When WNi3 (No. 11) is calculated with EAM (force field) (remark: doubtful: it relaxed to a cell whose proportions differ from the given one's by over 8%), the shear modulus (Hill average) is 58.09 GPa, the Young's modulus (Hill average) is 156.0 GPa, the Poisson's ratio (Hill average) is 0.343, the longitudinal speed of sound in a polycrystal is 4.423 km/s, the transverse speed of sound in a polycrystal is 2.161 km/s and the elastic Debye temperature is 315.6 K.
We ran r2SCAN on La4ScGa3O12 (No. 2) (on the lattice of La4AlGa3O12) and found that its shear modulus (Hill average) is 96.56 GPa, its Young's modulus (Hill average) is 252.9 GPa, its Poisson's ratio (Hill average) is 0.309, its longitudinal speed of sound in a polycrystal is 6.978 km/s and its transverse speed of sound in a polycrystal is 3.665 km/s.
We ran PET-MAD-S 1.6+D3(BJ) (machine-learned potential) on CsLuZnF6 (No. 149) and found that its shear modulus (Hill average) is 10.53 GPa, its Young's modulus (Hill average) is 28.57 GPa, its elastic constant C11 is 60.67 GPa, its elastic constant C12 is 39.61 GPa, its elastic constant C13 is 23.01 GPa and its elastic constant C33 is 33.24 GPa.
We ran PET-MAD-S 1.6 (machine-learned potential) on CaPb2Te3 (No. 15) and found that its shear modulus (Hill average) is 21.28 GPa, its Young's modulus (Hill average) is 54.08 GPa, its highest zone-centre vibration of the computed cell is 161.1 cm⁻¹, its energy relative to the Immm order is -0.288 meV/atom, its Poisson's ratio (Hill average) is 0.271 and its longitudinal speed of sound in a polycrystal is 3.161 km/s.
We ran PET-MAD-S 1.6 (machine-learned potential) on FrK2Au3Sb2 (R-3m) and found that its shear modulus (Hill average) is 9.89 GPa, its Young's modulus (Hill average) is 26.07 GPa, its elastic constant C11 is 34.61 GPa, its elastic constant C12 is 17.75 GPa, its elastic constant C13 is 18.41 GPa and its elastic constant C33 is 37.11 GPa.
When ordered RuAsTe0.5Se0.5 (No. 2) is calculated with PET-OMat-S (machine-learned potential), the shear modulus (Hill average) is 76.86 GPa, the Young's modulus (Hill average) is 191.2 GPa, the Poisson's ratio (Hill average) is 0.244, the longitudinal speed of sound in a polycrystal is 5.316 km/s, the transverse speed of sound in a polycrystal is 3.095 km/s and the elastic Debye temperature is 381.3 K.
We ran PET-OMat-S (machine-learned potential) on PtMnPb2O6 (R-3) and found that its shear modulus (Hill average) is 27.53 GPa, its Young's modulus (Hill average) is 74.60 GPa, its Poisson's ratio (Hill average) is 0.355, its longitudinal speed of sound in a polycrystal is 3.572 km/s, its transverse speed of sound in a polycrystal is 1.694 km/s and its elastic Debye temperature is 240.3 K.
When Sn2Si5 (R3m) is calculated with PET-OMat-S (machine-learned potential), the shear modulus (Hill average) is 40.74 GPa, the Young's modulus (Hill average) is 101.0 GPa, the elastic constant C11 is 123.1 GPa, the elastic constant C12 is 36.90 GPa, the elastic constant C13 is 31.54 GPa and the elastic constant C33 is 134.9 GPa.
When ordered TiV2Mo0.5W0.5Ge2 (No. 8) is calculated with MACE-MPA-0 (machine-learned potential), the shear modulus (Hill average) is 54.70 GPa, the Young's modulus (Hill average) is 146.4 GPa, the Poisson's ratio (Hill average) is 0.338, the longitudinal speed of sound in a polycrystal is 5.236 km/s, the transverse speed of sound in a polycrystal is 2.588 km/s and the elastic Debye temperature is 352.8 K.
When TaMo6 (No. 139) is calculated with EAM (force field), the shear modulus (Hill average) is 113.5 GPa, the Young's modulus (Hill average) is 296.0 GPa, the elastic constant C11 is 410.8 GPa, the elastic constant C12 is 171.2 GPa, the elastic constant C13 is 172.3 GPa and the elastic constant C33 is 413.2 GPa.
We ran r2SCAN on MgTiN2 (No. 122) and found that its shear modulus (Hill average) is 65.06 GPa, its Young's modulus (Hill average) is 170.9 GPa, its elastic constant C11 is 212.3 GPa, its elastic constant C12 is 115.8 GPa and its elastic constant C13 is 131.1 GPa.
We ran MACE-MPA-0 (machine-learned potential) on SmMnGe (P4/nmm) and found that its shear modulus (Hill average) is 34.16 GPa, its Young's modulus (Hill average) is 86.64 GPa, its elastic constant C11 is 103.8 GPa, its elastic constant C12 is 35.56 GPa, its elastic constant C13 is 49.47 GPa and its elastic constant C33 is 84.12 GPa.